When AuPd$_{3}$Ni$_{3}$La$_{2}$ (space group Cm) is calculated with HSE06 (remark: doubtful: the cell and its end members may not have kept one structure), the energy of mixing ΔE$_{mix}$ (reference states: La$_{2}$Ni$_{3}$Pd$_{4}$ and La$_{2}$Ni$_{3}$Au$_{4}$, both in space group Fmmm) is -12.67 meV/atom.